DFT results

- Fe3Cd (P42/mcm): r²SCAN formation energy 0.18 eV/atom
- ScHfMo3C5 (Pmn21): r²SCAN formation energy -0.47 eV/atom
- BaTiN2 (Pbca): r2SCAN+rVV10 formation energy -1.55 eV/atom
- Sc3Ge6SbTe12 (P-1): r²SCAN formation energy -0.48 eV/atom
- cinnabar-type mercury selenide: r²SCAN formation energy -0.26 eV/atom [measured: HgSe (sphalerite, F-43m): formation enthalpy = -59.413 kJ/mol, or -0.30789 eV/atom (298 K)]
- Mg2GeO4 (magnesium orthogermanate) (Imma): r2SCAN+rVV10 formation energy -2.62 eV/atom
- Sc3S4 (I4/mmm): r²SCAN formation energy -2.17 eV/atom
- 15R-silicon carbide: r²SCAN formation energy -0.30 eV/atom [measured: formation enthalpy = -65.6 kJ/mol, or -0.34 eV/atom (15R, 298 K)]
- NdTa3O9 (P21/m): r²SCAN formation energy -3.30 eV/atom
- Mg7Zn3Ni5O15 (P1): HSE formation energy -2.09 eV/atom
- CsCu3O4 (Cmmm): r²SCAN formation energy -0.89 eV/atom
- Tl2Ba3O6 (I4/mmm): r²SCAN formation energy -1.94 eV/atom
- Cu5Sn4Bi2 (P-3m1): r2SCAN+rVV10 formation energy 0.04 eV/atom
- Co7GeSi17 (P21/m): r²SCAN formation energy -0.30 eV/atom
- Li2Sc3Zr5N9 (P2/m): r²SCAN formation energy -1.87 eV/atom
- Sc3ZrN4 (Cmmm): r²SCAN formation energy -2.16 eV/atom